First-principles data

Q: What does HISS give for Ta2VC2Si (I4mm)?
A: The density of states within about 0.2 eV of the Fermi energy is 0.181 states/eV per atom.

Task: estimate the PBEsol result for K3ScCl6 (R-3).
Answer: lowest Γ-point phonon frequency excluding acoustic modes (imaginary reported as negative) 56.83 cm⁻¹, mean high-frequency relative permittivity 2.653, directionally averaged long-wavelength refractive index 1.629 and birefringence Δn (n_e − n_o) 0.023

Q: What does r²SCAN give for hexagonal Cu2Zn4GeSi (P-6m2)?
A: The D_calc is 6.920 g cm⁻³, the mean NN distance is 2.487 Å, the a is 4.105 Å, the c-axis length is 8.046 Å and the mean Cu-site bond distance (CN = 11) is 2.627 Å.

Q: What does PBEsol give for orthorhombic Zr2NbTaN4 (Pmm2)?
A: The electrical resistivity at 300 K is 28 μΩ·cm.

Q: What does B1WC give for tetragonal MgAg2GeSe4 (I-4) (uniaxial [100] strain of +1.6%)?
A: The calculated lowest direct band-gap energy E_dir is 1.507 eV, the E(ε) − E(0) is 0.523 meV atom⁻¹ and the applied uniaxial stress (σ > 0 for tension) is 0.447 GPa.

Q: What does PBEsol give for triclinic CaZrPbO5 (P-1)?
A: The bulk modulus K is 129 GPa.

Task: estimate the PET-MAD-S 1.6 (machine-learned potential) result for Fr2LiTl3Cl6 (Amm2).
Answer: mean atomic volume 37 Å^3/atom

Q: What does PBEsol give for CsCl-type LiHg (Pm-3m)?
A: The C44 is 32.09 GPa, the Voigt-Reuss-Hill Poisson ratio ν_VRH is 0.285, the speed of sound (longitudinal, polycrystalline) is 2.576 km/s, the transverse wave speed c_T in a polycrystalline solid is 1.413 km/s and the Debye temperature (elastic) is 181.1 K.